Simulation summary

Within PBEsol on r2SCAN+rVV10 geometries, a free-standing (010) film of 6 cation layers cut from antipolar orthorhombic (Pbca) HfO2 (indexed on a 10.0 × 5.2 × 5.0 Å cell, bare) (remark: not checked against measurements; it may have no barrier to the lower form; only metastable) is found to have a surface energy σ (mean of both faces) of 1.8 J m⁻², an energy above the bulk monoclinic (P21/c) polymorph of 516.4 meV per cation and an absolute vacuum-level difference between the two surfaces of 0.00 eV.
an unsupported (010) nanosheet comprising 6 cationic layers of orthorhombic Pca21-Hf₀.₅Zr₀.₅O₂ (polar c axis, alternating Hf and Zr planes, under -1.5% biaxial strain, clean surfaces) was studied in HSE06 on r2SCAN+rVV10 geometries (remark: not checked against measurements; it may have no barrier to the lower form; only metastable), where its surface energy σ (mean of both faces, relative to the equally strained crystal) equals 1.9 J m⁻², its total energy referenced to the zero-strain bulk monoclinic phase (space group P21/c) equals 595.6 meV per cation and its absolute vacuum-level difference between the two surfaces equals 0.00 eV.
Within r2SCAN on r2SCAN+rVV10 geometries, a free-standing (010) slab of antipolar orthorhombic (Pbca) ZrO₂ with 6 cation layers (Miller indices referred to a 10.1 × 5.3 × 5.1 Å cell, clean surface) (remark: not checked against measurements; it may have no barrier to the lower form; only metastable) is found to have a surface energy σ (mean of both faces) of 1.7 J m⁻², an energy above the bulk monoclinic (P21/c) polymorph of 497.8 meV per cation and an absolute vacuum-level difference between the two surfaces of 0.00 eV.